MgZn2Se3 (space group Cc) by QSGW => theoretical bandgap 3.87 eV